First-principles data

* glassy InGaZnO4, In atom (bonded to 5 O; 3.43 Å from the defect) at interstitial H (charge +1; as a hydroxyl; nearest metals Zn at 2.3 Å, Ga at 2.5 Å, Zn at 2.6 Å, Ga at 2.7 Å and Zn at 3.4 Å): DFT-r2SCAN (remark: not checked against measurements; a learned potential made the glass; without the cell's charged background, about 0.2 eV higher per unit of positive charge; with the core hole its sign may differ) In 1s binding energy shift in the initial-state approximation, relative to the In mean in the pristine film -0.12 eV, ΔE_B(In 1s, initial state) with respect to the same site in the defect-free cell 0.22 eV